{"compound": "MnCo2In3", "space_group": "Cmmm", "method": "SevenNet-l3i5 (machine-learned potential)", "E_form [eV per atom]": 0.0}
{"compound": "BiSb3Nb4O16", "space_group": "P1", "method": "MACE-MPA-0 (machine-learned potential)", "E_form [eV per atom]": -2.2}